crystal & system & theory & remark & onset of the O K-edge absorption (where the cross-section reaches 0.25 Mb) [eV] & centroid of the O K-edge absorption (over 528 to 548 eV) [eV] & peak energy of the O K-edge absorption (1st of 2 peaks) [eV] & peak energy of the O K-edge absorption (2nd of 2 peaks) [eV] \\
\hline
amorphous phase of In-Ga-Zn-O with 5:1:3 cation stoichiometry & O atom (of a hydroxyl; neighbours Zn at 2.01 Å (which has 4 O), In at 2.17 Å (5 O), In at 2.30 Å (6 O); H at 1.002 Å; 1.0 Å from the defect) at interstitial H (charge +1; as a hydroxyl; nearest metals Zn at 2.2 Å, Ga at 2.5 Å, In at 2.7 Å, In at 2.7 Å and In at 2.7 Å), broadening of 1 eV, energy axis shifted so the ZnO peak matches experiment & r2SCAN with a full core hole & such values missed their lab check; a learned potential made the glass; the structure isn't a minimum in HSE06 & 533.12 & 539.52 & 536.0 & 539.9 \\